Simulation summary

| Crystal | Space group | Method | Result |
|---|---|---|---|
| Ba₁₀Bi₇Nb₃O₃₀ (211) surface | P1̄ | r²SCAN+rVV10 | ionization potential 5.50 eV |
| Ge₅Te₆ (110) surface | C2/m | r²SCAN+D4 | surface energy 0.28 J/m2 |
| Bi₂S₃ (101) surface | Pnma | r²SCAN+rVV10 | surface energy 0.36 J/m2 |
| Sn3WO6 | C2/c | DD-r²SCANH with spin-orbit coupling | theoretical band gap 3.29 eV |
| Cd3BeSe4 | P-43m | r²SCAN+rVV10 | density 5.47 g/cm³; energy above competing phases 37 meV/atom; cohesive energy 3.07 eV/atom |
| AuBe5-type ZrCu₅ (311) surface | - | DFT (r2SCAN) | surface energy 1.86 J/m2 |
| In₂Te₂S | Cc | DFT (r2SCAN) | density 5.00 g/cm³; energy above competing phases 34 meV/atom; cohesive energy 2.98 eV/atom |
| CaSc₂Se₄ | Fd3̄m | DFT (r2SCAN) | magnetic moment 0.00 μB/atom |